Simulation summary

According to r²SCAN, Br1 I2 Pb1 Rb1 in P4/mmm, #123 (P = 1.5 GPa) (remark: doubtful) has an enthalpy relative to the Pmmm structure of 15.64 meV/atom.